First-principles data

[r²SCAN] Li9Ca2AlNF13 [I4/mmm]: calculated density = 2.96 g cm⁻³, E_hull (compound itself excluded from the hull) = 30 meV per atom, cohesive energy per atom = 4.74 eV per atom
[G0W0 with the Wannier-Mott model (from r²SCAN)] AlInN₂ [Pna2₁, orthorhombic] (remark: with the binding by the Wannier-Mott model): computed optical energy gap from BSE on top of G0W0 = 3.04 eV, lowest G₀W₀-BSE excitation energy at Q = 0 = 3.04 eV; vs observed: Al0.5In0.5N (alloy, wurtzite, P63mc): optical gap 2.56 eV (film, sputtered on sapphire, degenerate n-type 10^20-10^21 cm-3, Burstein-Moss shifted)
[r²SCAN] Fe₄Nb₅Pd [C2/m, monoclinic]: calculated density = 8.69 g cm⁻³, E_hull (compound itself excluded from the hull) = 46 meV per atom, cohesive energy per atom = 5.54 eV per atom, electronic density of states at the Fermi level N(EF) = 0.80 per eV per atom
[r²SCAN] Ge₃Pd₂Ta [Pnma, orthorhombic]: net magnetic moment μ = 0.00 μ_B/atom
[r²SCAN] AgF₃H₂ (010) [C2/c, monoclinic]: surface energy per unit area = 0.32 J/m²
[r²SCAN] BaRu2O5 [P-6m2] (remark: the magnetic order is undecided): maximum on-site magnetic moment = 1.22 Bohr magnetons, net magnetization = 0.04 T, absolute DOS spin polarization at EF = 12 %, ferromagnetic stabilization energy relative to the lowest competing magnetic order = -3 meV per magnetic atom
[r²SCAN+U] KO₆RuSrTi [F-43m, cubic]: V/N = 11.9 Å³/atom
[r²SCAN+rVV10] BaMgSb₂ (401) [Pnma, orthorhombic]: workfunction = 3.53 eV
[r²SCAN+U] F₃IMn₂ [C2, monoclinic]: calculated density = 2.62 g cm⁻³, E_hull (compound itself excluded from the hull) = 173 meV per atom
[r²SCAN+U] cupric ferrite (CuFe₂O₄) [Pnma, orthorhombic]: E_form = -1.37 eV per atom; vs observed: CuFe2O4 (α): formation enthalpy -967.97 kJ/mol (298 K)
[r²SCAN] Ba2ReO3N [I4mm]: calculated density = 7.85 g cm⁻³, E_hull (compound itself excluded from the hull) = 196 meV per atom, cohesive energy per atom = 5.53 eV per atom, electronic density of states at the Fermi level N(EF) = 0.40 per eV per atom
[r²SCAN] BCoNi [Pnma, orthorhombic]: V/N = 8.7 Å³/atom
[GGA-PBEsol] Ir₅SiTa₂ [P-62m, hexagonal]: calculated density = 19.01 g cm⁻³, electronic density of states at the Fermi level N(EF) = 0.39 per eV per atom
[r²SCAN+rVV10] Cs₈IIn₁₁ [R-3c, rhombohedral]: shear modulus G = 8 GPa, Young's modulus = 20 GPa
[r²SCAN+rVV10] AgP₃Ru₂ [P2₁/m, monoclinic], no spin: calculated density = 7.58 g cm⁻³, cohesive energy per atom = 5.04 eV per atom, electronic density of states at the Fermi level N(EF) = 0.201 per eV per atom
[r²SCAN] Au₂BaS₂ [I4₁/amd, tetragonal]: calculated density = 7.30 g cm⁻³, cohesive energy per atom = 4.06 eV per atom